First-principles data

Crystal	System	Functional	Remark	¹⁷O isotropic hyperfine coupling constant [MHz]	¹⁷O hyperfine coupling A_xx (smallest-magnitude principal value) [MHz]	Principal ¹⁷O HFCC (middle in magnitude) [MHz]	¹⁷O hyperfine tensor eigenvalue of greatest magnitude [MHz]
InGaZnO₄ in the amorphous phase	O atom (neighbours Ga at 1.88 Å (which has 4 O), Ga at 1.96 Å (4 O), In at 2.16 Å (6 O), In at 2.44 Å (4 O); 4.36 Å from the defect) at an O vacancy holding one H (charge 0; as H on metal; the missing O was bonded to 1 Ga and 2 Zn; nearest metals Ga at 1.7 Å, Zn at 2.1 Å, In at 2.6 Å, Zn at 3.0 Å and Zn at 3.4 Å)	LAK on r2SCAN geometries	not checked against measurements; a learned potential made the glass; this form is never the stable one in HSE06	-89.0	-79.0	-79.0	-110